Hg2GeF8 in C2/m by r2SCAN + SOC -> VB spin splitting 0.00 meV, valence-band spin-splitting constant 0.00 eV Å, CB spin splitting 0.00 meV, spin-splitting strength α in the conduction band 0.00 eV Å
Mg3Pd2Al in Fd-3m by r²SCAN -> wavelength of the reflectance dip 740 nm, reflectance at the dip minimum 56 %
ilmenite-type GeMgO₃ by r2SCAN shifted to the HSE06 gap -> lowest photon energy with direct absorption coefficient α_dir ≥ 1 μm⁻¹ 6.09 eV, calculated absorption onset energy minus bandgap 0.15 eV, lowest photon energy with direct absorption coefficient α_dir ≥ 10 μm⁻¹ 6.63 eV, coefficient of direct absorption for 589 nm light 0.00 per μm, maximum theoretical PV efficiency for a 0.5-micrometer-thick absorber (direct absorption only) 0.0 %
AgCo₄Ti₅ in P4/mmm by r²SCAN -> ρλ along the worst axis 23.1 ×10⁻¹⁶ Ω m², degree of transport spin polarisation 59 %
Y5CoSe4 in I4/m by r²SCAN -> mean Bader basin volume V_Bader of Y 16.5 Å³, mean Bader basin volume V_Bader of Co 31.1 Å³, mean Bader basin volume V_Bader of Se 32.3 Å³
GdOs₂Si₂ in I4/mmm by r²SCAN -> bare plasma frequency ω_pl 4.74 eV, rms electron group velocity at E_F 5.22 ×10⁵ m/s, resistivity–mean free path product (ρλ) 12.2 ×10⁻¹⁶ Ω m², minimum plasma energy ħω_p 4.25 eV, maximum plasma frequency 5.60 eV, resistivity scaling figure of merit ρλ for the best axis 9.04 ×10⁻¹⁶ Ω m²
HfRhZr₄ in C2/m by r²SCAN -> ρλ along the worst axis 29.4 ×10⁻¹⁶ Ω m²
O₄PSrTl in P2₁/m by r2SCAN+rVV10 -> V_zz at the Tl nucleus 15.2 ×10²¹ V/m², thallium electric field gradient (EFG) asymmetry parameter 0.20, V_zz at the Sr nucleus -6.32 ×10²¹ V/m², strontium electric field gradient (EFG) asymmetry parameter 0.21, unsigned quadrupole coupling constant (QCC) of Sr 46.6 MHz, highest pure quadrupole resonance frequency of strontium 7.74 MHz